DFT (r2SCAN) gives intermetallic ScNi₄Zn (F4̄3m) a V/N of 12.5 Å^3/atom.

DFT (r2SCAN) gives Li2AgPS4 (Pmn21) a V/N of 20.1 Å^3/atom.